{"compound": "AlInP2", "space_group": "P-4m2", "method": "r2SCAN+D3(BJ)", "effective mass of electrons [m_0]": 0.35}
{"compound": "Ti2Ga2O7", "space_group": "C2/m", "method": "DFT-LDA", "effective mass of electrons [m_0]": 1.27}
{"compound": "Zn2Sb2O7", "space_group": "C2/m", "method": "r²SCAN", "effective mass of electrons [m_0]": 0.29}
{"compound": "Hf4ZrS10", "space_group": "C2/m", "method": "r2SCAN+D3(BJ)", "remark": "doubtful", "effective mass of electrons [m_0]": 0.65}
{"compound": "C7H4Br2Se", "space_group": "P2_1/m", "method": "rVV10", "remark": "doubtful", "effective mass of electrons [m_0]": 1.21}
{"compound": "lead zirconate", "space_group": "P2_1/m", "system": "under uniaxial strain of -2.4% in the [010] direction", "method": "GGA-PBEsol", "remark": "doubtful", "effective mass of electrons [m_0]": 0.58}
{"compound": "SrNb2O6", "space_group": "P-31m", "system": "-2.4% biaxial strain in the (0001) plane, other dimensions held", "method": "HSE", "effective mass of electrons [m_0]": 1.34}
{"compound": "LuY2La3O9", "space_group": "P3m1", "system": "-1.5% (10-10) biaxial strain", "method": "SG4", "effective mass of electrons [m_0]": 1.94}
{"compound": "C14H12F12I2N2", "space_group": "P-1", "system": "under an applied pressure of 2 GPa", "method": "DFT-LDA", "effective mass of electrons [m_0]": 1.29}
{"compound": "cubic barium titanate", "system": "-2.4% (001) biaxial strain", "method": "GGA-PBEsol", "effective mass of electrons [m_0]": 0.56, "measured": "unstrained BaTiO3 (P4mm): electron mass = 6.5 m_e"}
{"compound": "Li9BiSb2", "space_group": "Immm", "system": "+0.75% biaxial strain in the (001) plane", "method": "GLLB-SC", "remark": "doubtful", "effective mass of electrons [m_0]": 0.35}
{"compound": "tribromofluoromethane", "space_group": "Pnma", "system": "under an applied pressure of 1.5 GPa", "method": "r2SCAN+D3(BJ)", "remark": "doubtful", "effective mass of electrons [m_0]": 2.98}
{"compound": "GaAlS2Se", "space_group": "Cmc2_1", "system": "+0.8% (010) biaxial strain", "method": "rev-vdW-DF2", "effective mass of electrons [m_0]": 0.41}
{"compound": "AlInPAs", "space_group": "P3m1", "method": "GGA-PBEsol", "effective mass of electrons [m_0]": 0.09}
{"compound": "36H-silicon carbide", "system": "-2.25% (0001) biaxial strain, out-of-plane dimension fixed", "method": "HSE", "effective mass of electrons [m_0]": 0.51, "measured": "unstrained SiC (α, wurtzite, P63mc): electron mass = 0.6 m_e"}
{"compound": "Al7P4Sb3", "space_group": "R3", "system": "-3% (11-20) biaxial strain, out-of-plane dimension fixed", "method": "SG4", "effective mass of electrons [m_0]": 0.29}
{"compound": "C8H7BrO2", "space_group": "P-1", "system": "at 6 GPa", "method": "rVV10", "effective mass of electrons [m_0]": 4.09}
{"compound": "SiGeC2", "space_group": "P3m1", "method": "GFN1-xTB (tight binding)", "effective mass of electrons [m_0]": 0.78}
{"compound": "Ga2Ba2O5", "space_group": "Imma", "method": "r²SCAN", "effective mass of electrons [m_0]": 0.24}
{"compound": "CdSr2Ba3O6", "space_group": "C2", "method": "GGA-PBEsol", "effective mass of electrons [m_0]": 0.36}
{"compound": "theta-alumina", "space_group": "C2/m", "system": "under uniaxial strain of +3.6% in the [100] direction", "method": "r²SCAN", "effective mass of electrons [m_0]": 0.39}
{"compound": "CuPN2", "space_group": "I-42d", "system": "+1.6% (100) biaxial strain", "method": "r²SCAN", "effective mass of electrons [m_0]": 0.40}
{"compound": "CdB2O3F2", "space_group": "P31m", "method": "HSE", "effective mass of electrons [m_0]": 0.55}
{"compound": "Mg6SSeTe4", "space_group": "P3m1", "system": "+3.38% shear strain between [0001] and [11-20]", "method": "HSE", "effective mass of electrons [m_0]": 0.25}
{"compound": "Ca2ZnO3", "space_group": "P-3m1", "method": "HSE", "effective mass of electrons [m_0]": 0.38}
{"compound": "Cd3MgSSe3", "space_group": "P3m1", "system": "-4.5% (0001) biaxial strain, out-of-plane dimension fixed", "method": "r2SCAN+rVV10", "effective mass of electrons [m_0]": 0.15}
{"compound": "vacancy-ordered double perovskite Rb2SeBr6", "method": "TASK", "effective mass of electrons [m_0]": 0.57}
{"compound": "ReVW2S8", "space_group": "Imm2", "method": "GGA-PBEsol", "effective mass of electrons [m_0]": 0.71}
{"compound": "thallium hexachlorostannate", "space_group": "Fm-3m", "system": "+1.5% (001) biaxial strain", "method": "DFT-LDA", "effective mass of electrons [m_0]": 0.35}
{"compound": "AgNaI6", "space_group": "P-1", "system": "+1.5% (001) biaxial strain, out-of-plane dimension fixed", "method": "r²SCAN", "effective mass of electrons [m_0]": 1.15}
{"compound": "2H-tin disulfide", "space_group": "P-3m1", "system": "+1.2% shear deformation between [1-100] and [11-20]", "method": "GLLB-SC", "remark": "doubtful", "effective mass of electrons [m_0]": 0.49}
{"compound": "BaAg2SiTe3Se", "space_group": "Cmm2", "method": "mBJ", "effective mass of electrons [m_0]": 0.38}